Simulation summary

Formula  Symmetry  Case  Functional  Remark  Result
epitaxial Re strained to the in-plane lattice of Hf(0001)  -  -  r2SCAN+rVV10  -  ε = (a<sub>∥</sub> − a<sub>0</sub>)/a<sub>0</sub>, with a<sub>0</sub> from the film's own hcp (0001) 15.8 %
Rh  Fm-3m  uniaxial tension along [100] superimposed on a constant hydrostatic tensile stress of 2 GPa, other stress components relaxed, stress and strain relative to the hydrostatic state  DFT-r2SCAN  run without spin, though a magnetic state lies lower at the highest stress; past the first instability in r2SCAN  separation of the neighboring rhodium atoms pulled apart most under tensile loading to 27.5% strain 3.019 Å; separation of the neighboring rhodium atoms pulled apart most under tensile loading to 30% strain 3.054 Å; separation of the neighboring rhodium atoms pulled apart most under tensile loading to 32.5% strain 3.089 Å; separation of the neighboring rhodium atoms pulled apart most under tensile loading to 35% strain 3.125 Å
the reaction Ir(CH2CHCH2)2* + H* → Ir(CH2CHCH2)* + CH3CHCH2* on Al/Ir-terminated IrAl(110)  -  -  optB88-vdW//rev-vdW-DF2  the same calculation in rev-vdW-DF2 missed its lab check; a bond is so stretched that an adsorbate may be little more than its pieces; the path may not begin at the reactant's pose  activation energy relative to the separately adsorbed reactants 0.80 eV
a free-standing (101) film of 8 cation layers cut from polar orthorhombic (Pca21) ZrO2  -  polar axis c, in-plane lattice relaxed, with areas as cut, bare, faces named by its polarization as cut  r2SCAN+rVV10  not checked against measurements; the film left that phase as it relaxed, and what it became depends on the search  mean M–(μ_2-O) bond distance on the face with positive bound charge 2.02 Å; mean Bader partial charge on oxygen atoms bridging 2 cations at the face toward which the polarization points -1.31 e; mean M–(μ_3-O) bond distance on the face with positive bound charge 2.11 Å; mean Bader partial charge on oxygen atoms bridging 3 cations at the face toward which the polarization points -1.30 e
gaseous NbH⁻  -  quartet, anion of: niobium monohydride  ωB97X-D3(BJ)  a ground state's spin is unsure  distance between the niobium and hydrogen atoms 1.835 Å
CH<sub>3</sub>C(C)C(CH)CH<sub>3</sub>(a) → CH<sub>3</sub>C(C)CCH<sub>3</sub>(a) + CH(a) on the ruthenium (0001) surface  -  -  harmonic transition-state theory on rev-vdW-DF2  this method missed its lab check on barriers  log10 of the rate constant of the forward reaction in s⁻¹ at 200 °C 4.9; log10 of the rate constant of the forward reaction in s⁻¹ at 300 °C 6.4; log10 of the rate constant of the forward reaction in s⁻¹ at 400 °C 7.4; log10 of the backward rate constant in site⁻¹ s⁻¹ at 300 °C and unit coverages 5.8
CHCHCH on Si-terminated tetragonal WSi<sub>2</sub>(112)  -  -  rev-vdW-DF2  this method missed its lab check  ΔE<sub>form</sub> (ref. CH<sub>4</sub>(g) and H<sub>2</sub>(g)) 3.05 eV
5-layer stack of BN in Ab Bc Cb Ac Ca stacking  -  anion positions in capital letters, lowest atomic plane first  DFT (LDA)  not checked against measurements  atom-averaged electrostatic potential of layer 2 minus that of layer 1 (counting from the bottom) 161.3 mV; atom-averaged electrostatic potential of layer 3 minus that of layer 2 (counting from the bottom) 0.1 mV; atom-averaged electrostatic potential of layer 4 minus that of layer 3 (counting from the bottom) -143.3 mV; atom-averaged electrostatic potential of layer 5 minus that of layer 4 (counting from the bottom) -19.6 mV